Q: What does r²SCAN+rVV10 give for La,Ta-codoped polar orthorhombic HfO2 (Pca2₁) with 6.25% La and 6.25% Ta on the cation sites ((001) thin film, in-plane biaxial strain 0%, one Hf28La2Ta2O64 quasirandom supercell, homogeneous ferroelectric switching along the polar/spacer layer-exchange path)?
A: The average anion displacement during polarization switching, measured against the cations is 0.561 angstrom and the path-averaged Z* per anion is -1.95 e.

Q: What does DD-RSH-CAM give for Sr(Al) in MgAl2O4 spinel?
A: The distance between Sr and its nearest neighbor O in the +1 charge state is 2.25 angstrom, the displacement of Sr from the lattice site in charge state +1 is 0.08 angstrom, the distance between Sr and its nearest neighbor O in the 0 charge state is 2.25 angstrom, the displacement of Sr from the lattice site in charge state 0 is 0.07 angstrom, the distance between Sr and its nearest neighbor O in the -1 charge state is 2.29 angstrom and the displacement of Sr from the lattice site in charge state -1 is 0.01 angstrom.

Task: estimate the optB88-vdW//rev-vdW-DF2 result for the elementary reaction Mo(C6H6)2(ads) → Mo(cyclo[CCHCHCHCHCH])(C6H6)(ads) + H(ads) on Mo(321) bearing 6.6 pre-adsorbed CO per nm² (surface cell area 1.67 nm²) (remark: the same calculation in rev-vdW-DF2 missed its lab check on clean surfaces' barriers; it binds differently on the clean surface).
Answer: coverage-induced shift of the transition-state energy from its clean-surface value, both relative to the gas phase 2.00 eV

Task: estimate the PBEsol + Landauer transport result for Ni substituting for Co at the Σ5 (310)[001] symmetric tilt grain boundary of fluorite CoSi2 (1.12 solutes per nm² of boundary) (remark: the same calculation in r2SCAN missed its lab check on pure metals' clean boundaries; a lower structure may exist; may not be converged).
Answer: solute-induced increase in specific grain boundary resistance 0.060 fΩ m², RA 2.29 fΩ m², mean electron reflectivity 64.9 % and Landauer conductance divided by cross-sectional area 0.2835 ×10¹⁵ S/m²

Task: estimate the r²SCAN+rVV10 result for an Al atom (in C5H13AlO; bonded to 2 C and O, and to O of the surface) of reacted AlMe2(OiPr) (turned into C5H14AlO2 (with OH from the slab, on Si)) on Si0.5Ge0.5(100) with Si–OH and Ge–H on every dimer, alternating sides along the dimer row (adsorbed at an areal density of 0.82/nm²) (remark: one random arrangement of the alloy; other products may be lower).
Answer: shortest Al–C bond 1.96 angstrom, length of the longest aluminum–carbon bond 1.98 angstrom, interatomic distance between bonded Al and O atoms 1.98 angstrom, adsorbate–substrate bond distance d(Al–O) 1.77 angstrom and height relative to the topmost heavy atom of the surface before adsorption 1.6 angstrom

Q: What does PBEsol ΔSCF on r²SCAN+rVV10 geometries give for a surface O atom (bonded to 2 H and Zn; donating 2 H bonds to O; 0.6 Å above the adsorbate-free surface's top heavy atom) beside intact adsorbed hexafluoroacetylacetone (enol) on hydroxyl-terminated wurtzite ZnO(0001) with bridging OH at a surface density of 5.6 nm⁻² (adsorbed at an areal density of 0.92/nm²) (remark: its lab check passed, but had no case like this; the slab has an unscreened polarization field; the slab's own field lowers the top's lines by roughly 0.2 eV against the substrate's; a bond of the surface opens)?
A: The EB(O 1s) (adsorbate-free surface E_vac = 0, calibrated to one experimental line) is 535.72 eV and the O 1s chemical shift referenced to the substrate's own O 1s line is 2.19 eV.

Q: What does r²SCAN give for the (H(i) + Ta(Hf)) complex in ordered Hf0.5Zr0.5O2 (space group Pc) (polar o-phase, (001) planes stacked Hf/Zr/Hf/Zr, q = -2)?
A: The q_Bader(O) averaged over 2 atoms 1.9 Å from the defect center is -1.29 e, the net Bader charge of one oxygen atom located 2.0 Å from the centre of the defect is -1.30 e, the net Bader charge of one hafnium atom located 2.6 Å from the centre of the defect is 2.57 e, the net Bader charge of one zirconium atom located 2.7 Å from the centre of the defect is 2.61 e, the q_Bader(O) averaged over 2 atoms 2.8 Å from the defect center is -1.33 e and the net Bader charge of one zirconium atom located 2.9 Å from the centre of the defect is 2.43 e.

Q: What does PBEsol ΔSCF on r²SCAN geometries give for the (Ga(Mg) + Ga(Mg)) complex in periclase (MgO) (charge 0, atom: O with 4 Mg at 1.96 to 2.23 Å and 2 Ga at 2.00 to 2.39 Å, 2.0 Å from the defect) (remark: such values missed their lab check)?
A: The ΔEB(O 1s) relative to the perfect crystal is -0.42 eV.

Q: What does transition-state theory with Eckart tunneling on ωB97M-V//ωB97X-D3(BJ) give for the vapor-phase abstraction reaction of SiCl(CH3)3 with bromine atoms producing SiCl(CH2)(CH3)2 and HBr (remark: a lower saddle may exist)?
A: The log10 P_rxn (per collision, T = 100 °C, high-pressure limit) is -10.6, the log10 P_rxn (per collision, T = 200 °C, high-pressure limit) is -8.8, the log10 P_rxn (per collision, T = 300 °C, high-pressure limit) is -7.6 and the log10 P_rxn (per collision, T = 400 °C, high-pressure limit) is -6.7.

Q: What does RPBE//rev-vdW-DF2 give for the reaction Ru(EtCp)(dmpd)* → Ru(EtCp)* + dmpd* on Ru(0001) precovered with 3.8 NH per nm² (1.59 nm² cell, dmpd: 2,4-dimethylpentadienyl) (remark: the barrier may be too high, as the path starts above the reactants' lowest state; the path may rise further; only an estimate, as no saddle converged)?
A: The apparent activation energy relative to the gas-phase reactant is 3.61 eV.

Task: estimate the HSE06 result for a-In-Ga-Sn-O (In:Ga:Sn = 4:1:1) containing an H_i defect (structure 2, 155 atoms per cell, EF = EC, μ = ½E(H2)) (remark: a learned potential made the glass; the activation energy is too high, to judge by measurements on In-Ga-Zn oxides).
Answer: E_f + Em (lowest formation energy, long-range migration barrier), q = +1 -0.22 eV

Task: estimate the HSE06 result for the (Zr(Hf) + Mg(Hf)) complex in monoclinic HfO2 (space group P21/c) (charge state -1, total spin 1/2, approximate point group C1) (remark: this charge is never the stable one).
Answer: spin population summed over all Hf atoms -0.03 electrons, spin population summed over all Mg atoms 0.00 electrons, spin population summed over all O atoms 1.03 electrons and spin population summed over all Zr atoms 0.00 electrons

Task: estimate the HSE06 result for the (V(O) + V(Ge)) complex in quartz-type GeO2 (charge +1, spin 1/2, about C1 symmetry, nucleus: O with 1 Ge at 1.77 Å, with the most spin).
Answer: Np↑ − Np↓ in the atom's PAW sphere 0.749 electrons

Q: What does rev-vdW-DF2 give for the reaction Rh(EtCp)(cod)* → Rh(cod)* + (EtCp)* on Rh(211) precovered with 1.1 (EtCp) per nm² (1.78 nm² cell, cod: 1,5-cyclooctadiene)?
A: The Rh–C distance in the transition state, breaking bond is 2.27 angstrom, the absolute value of the transition-state imaginary frequency, frozen slab is 130 1/cm, the net Bader charge on the adsorbate in the activated complex is -0.35 e and the zero-point energy correction to the forward activation energy is -0.13 eV.

Task: estimate the transition-state theory on ωB97M-V//r²SCAN+rVV10 result for the reaction O-Fe(iPr-amd)* + H2 → O-FeH* + HiPr-amd (co-reactant's ligand exchange; following O-H* + Fe(iPr-amd)2 → O-Fe(iPr-amd)* + HiPr-amd; the grafted Fe is bonded to one O and one OH of the surface; iPr-amd = N,N'-diisopropylacetamidinato) on α-cristobalite SiO2(101) with 4.9 single Si-OH groups per nm² (1.63 nm² surface cell) (remark: r2SCAN+rVV10 missed its lab check on barriers; a lower path may exist; the products lie above the transition state).
Answer: base-10 logarithm of the per-site rate (s⁻¹, per free site) of barrier crossing from the gas at 1 Torr and 100 °C -6.9, base-10 logarithm of the per-site rate (s⁻¹, per free site) of barrier crossing from the gas at 1 Torr and 200 °C -4.6, base-10 logarithm of the per-site rate (s⁻¹, per free site) of barrier crossing from the gas at 1 Torr and 300 °C -3.1 and base-10 logarithm of the per-site rate (s⁻¹, per free site) of barrier crossing from the gas at 1 Torr and 400 °C -2.1

Q: What does r²SCAN+rVV10 give for the band of the rock of CH3 bonded to two Si (mixed with the umbrella of CH3 bonded to two Si; one mode per cell) at the reacting site after the step SiMe3(NMe2) → SiMe3* + NMe2* on Si3N4(0001) (β phase, clean surface) (cell area 1.5 nm²) (remark: the product may have lower forms)?
A: The relative weight of the specified vibration in the band is 71 %.

Q: What does optB88-vdW//rev-vdW-DF2 give for the reaction Ir(hfac)(CO)2* → Ir(CO)2* + hfac* on Ir(111) precovered with 11.2 Al per nm² (1.61 nm² cell, hfac: hexafluoroacetylacetonate) (remark: the same calculation in rev-vdW-DF2 missed its lab check on clean surfaces' barriers; the surface itself rearranges; the search may have missed a lower arrangement of the layer; the saddle is mainly another motion than the bond's breaking; it binds differently on the clean surface; the clean surface's value is doubtful; further bonds break past the saddle)?
A: The coverage-induced shift of the transition-state energy from its clean-surface value, both relative to the gas phase is -3.83 eV.

Q: What does r²SCAN give for an O atom (bonded to 4 Ga at 1.89 to 2.28 Å) in amorphous In-Ga oxide (In:Ga = 1:5) (defect-free, quenched sample 4) (remark: such values missed their lab check; a learned potential made the glass)?
A: The C_Q(¹⁷O) is -3.31 MHz and the electric field gradient asymmetry parameter is 0.85.

Task: estimate the LC-ωPBE-D3(BJ)/SMD//B3LYP-D4 result for the aqueous cleavage of the Si-O bond of Si(OH)3-OSi(NH2)3 (a cluster model of silicon oxynitride) by water (3 further explicit waters, in pure water, associative path) (remark: this method missed its lab check; the change with temperature is unreliable).
Answer: log10 of the pseudo-first-order Eyring rate constant per bond in s⁻¹ at 80 °C in pure water 0.6 and log10 of the pseudo-first-order Eyring rate constant per bond in s⁻¹ at 160 °C in pure water 0.9

Q: What does PBEsol on HSE06 geometries give for the (F(i) + Se(Si)) complex in Si-I (charge 0, spin 1/2, about Cs symmetry, nucleus: Si with 4 Si at 2.36 to 2.37 Å, 5.83 Å from the atom with the most spin, mean of 6 alike) (remark: probably depends on the cell's size; sensitive to the k-mesh; the isotropic part lacks core polarization)?
A: The isotropic ²⁹Si hyperfine parameter A_iso is -19.5 MHz and the A_dip(²⁹Si) (A∥ = A_iso + 2A_dip) is -0.21 MHz.

Task: estimate the HSE06 on r²SCAN geometries result for Ga_P substitutional defect at a 30° Shockley partial with P core in In1 P1 (space group F-43m) (Burgers vector 1/6⟨112⟩, line along ⟨110⟩, glide plane (111), core structure: glide set, with its core atoms paired along the line, one defect per 16.7 Å of line) (remark: not checked against measurements).
Answer: lowest-formation-energy charge state in the dislocation core, EF at midgap 0.00 e, stable q (bulk site, EF − EV = Eg/2) 0.00 e, (0/-1) transition level above the bulk valence band maximum for the defect at the dislocation core 0.87 eV, (-1/-2) transition level above the bulk valence band maximum for the defect at the dislocation core 1.15 eV, charge transition level ε(+1/0) in the bulk, relative to the VBM 0.52 eV and charge transition level ε(0/-1) in the bulk, relative to the VBM 0.77 eV

Task: estimate the r²SCAN result for cleavage along a (01-12) plane decorated with H interstitials in Al2 O3 (space group R-3c) (corundum-type structure, 2.05 H per nm² or 1 per 2 primitive cells of the plane, neutral cell, cut between atomic planes 1.35 Å apart, with O outermost on both sides).
Answer: largest magnetic moment on any atom after rigid separation by 0.25 Å 0.36 μB, largest magnetic moment on any atom after rigid separation by 0.4 Å 0.35 μB, largest magnetic moment on any atom after rigid separation by 0.45 Å 0.35 μB, largest magnetic moment on any atom after rigid separation by 0.65 Å 0.34 μB, largest magnetic moment on any atom after rigid separation by 0.9 Å 0.32 μB and largest magnetic moment on any atom after rigid separation by 1.4 Å 0.30 μB

Q: What does HSE06 ΔSCF on r²SCAN+rVV10 geometries give for a Cl atom (bonded to Ga of the surface) of reacted AlCl3 (split into AlCl2 (on Ga and N) and Cl (on Ga)) on pristine GaN(10-10) (adsorbed at an areal density of 1.01/nm²) (remark: not checked against measurements; other products may be lower)?
A: The Cl 2p3/2 binding energy shift relative to Cl bonded to Al in gas-phase AlCl3 is -3.45 eV.

Task: estimate the ωB97X-D3(BJ) result for the first-order saddle point on the gas-phase ligand-exchange pathway from SiBr(CH3)3 + Al(CH3)3 to Si(CH3)4 + Al(CH3)2Br (singlet reaction channel).
Answer: forming Al–Br bond length 2.43 angstrom and Mayer bond order of the incipient Al···Br bond 0.60